Simulation summary

According to HSE12, Sn3Ba2O8 (space group C2/m, monoclinic) has an electron effective mass of 0.37 m_e.

At the rVV10 level, Pb4AtI7 (space group Cm, monoclinic) shows an electron effective mass of 0.29 m_e.

At the rVV10 level, V2NiF12 (space group P-1, triclinic) (remark: doubtful) shows an electron effective mass of 6.18 m_e.

At the optB88-vdW level, a sheet of Pt2SnSe6 (space group P-31m, trigonal) (2L) shows an electron effective mass of 1.21 m_e.

At the HISS level, a sheet of CuS2C2O6F6 (space group P-1) (1 layer) (remark: doubtful) shows an electron effective mass of 5.90 m_e.

At the PBEsol level, AuAgRb2H6 (space group I4/mmm, tetragonal) shows an electron effective mass of 0.37 m_e.

At the r2SCAN level, Hg2Cd2MgS5 (space group Imm2, orthorhombic) shows an electron effective mass of 0.14 m_e.

According to LDA, Sr5Bi2O2 (space group P4/mmm) has an electron effective mass of 0.14 m_e.

According to HLE17, Au2RbCsS4 (space group P4/m, tetragonal) has an electron effective mass of 0.81 m_e.

According to HSE06, Bi6Ca8Sr (space group R-3, rhombohedral) has an electron effective mass of 0.11 m_e.

At the TM level, CaSr3Ba4Te8 (space group R-3m, rhombohedral) shows an electron effective mass of 0.37 m_e.

According to EV93, a sheet of SbSeCl (space group P21/m) (3 layers) has an electron effective mass of 0.30 m_e.

According to r²SCAN+D3(BJ)-ATM+SOC, Al2In2PSb3 (space group Cm, monoclinic) has an electron effective mass of 0.09 m_e.

According to LDA+U, a sheet of NiSn2F6 (space group P-3, trigonal) (1L) has an electron effective mass of 2.00 m_e.

At the LDA level, a sheet of GeBiTe3 (space group P-31m) (1 layer) shows an electron effective mass of 0.11 m_e.

According to r2SCAN, CsBrF6 (space group R-3m) (remark: doubtful) has an electron effective mass of 2.82 m_e.

At the r²SCAN+D3(BJ) level, GaAl3Te10 (space group P1, triclinic) shows an electron effective mass of 0.46 m_e.

At the PBEsol level, Sn3HfZn4O12 (space group P-1, triclinic) shows an electron effective mass of 0.22 m_e.

At the AM05 level, TiAl2SrO6 (space group C2/c, monoclinic) shows an electron effective mass of 4.29 m_e.

According to HSE06+D3(BJ), Al2Se2S3 (space group C2/m, monoclinic) has an electron effective mass of 0.28 m_e.

At the PBEsol level, Bi2Ca2Sr2S (space group I4/mmm, tetragonal) (remark: doubtful) shows an electron effective mass of 0.22 m_e.

According to r²SCAN+D3(BJ), a sheet of PtHf4S10 (space group C2/m, monoclinic) (1L) has an electron effective mass of 0.71 m_e.

At the r2SCAN level, ZnHg2S3 (space group Cmc2_1, orthorhombic) shows an electron effective mass of 0.08 m_e.

At the GLLB-SC level, Ga2Te2Se (space group Cc, monoclinic) (remark: doubtful) shows an electron effective mass of 0.30 m_e.